1. strontium tin oxide (Sr2SnO4) [P4_2/ncm], Pd_Sn, 1 in 4: DFT (PBEsol) substitution energy 3.98 eV
2. magnesium ruthenium phosphide (Mg2Ru2P) [P4/mbm]: r²SCAN+SOC formation energy from the elements -0.47 eV atom⁻¹
3. Ag3Cu7 intermetallic [Pmmm], (110) surface plane, 8.1 Å film: DFT (PBEsol) (remark: doubtful: the cells may differ in a second way, such as a distortion that only some of them made, so their differences needn't come from the stated change) surface energy γ 1.45 J m-2
4. NbCo4Al5 intermetallic [P4/mmm], (110) surface plane, 4.0 Å film: MS1 E_vac − EF 4.52 eV
5. Sc4CoZnGa2 intermetallic [R-3m], neutral Ga_Sc (14-fold site), 32-atom cell, from the pure elements: MACE-MPA-0 (machine-learned potential) E_f 0.74 eV
6. palladium sulfide (Pd3S) [Cmcm], P_S, 1 in 8: HSE06 hybrid DFT substitution energy -0.56 eV
7. Tl3SeF [P21/m], (010) surface, 6.3 Å film: r2SCAN meta-GGA theoretical energy gap 1.43 eV
8. cadmium iodide (CdI2) [P-3m1], In_Cd (site 3 of 3), 1 in 12: MS-B86bl (remark: doubtful: it includes the strain energy of another functional's geometry) substitution energy 0.69 eV
9. MnCo4Pd intermetallic [P2/m]: LDA+SOC magnetic moment per atom 1.58 Bohr magnetons per atom
10. scheelite WSrO4 [I4_1/a], Mn_W, 1 in 8: HSE06 hybrid DFT substitution energy 5.97 eV
11. Mn8Co10NiPd intermetallic [I4/mmm]: DFT (PBEsol) magnetic moment per atom 1.70 Bohr magnetons per atom
12. RuNi6Zn [P4/mmm]: PBEsol+DMFT largest persistent d-electron local moment in the paramagnet 0.394 Bohr magnetons, max. instantaneous d moment 1.559 Bohr magnetons, quasiparticle mass enhancement factor m*/mb 1.654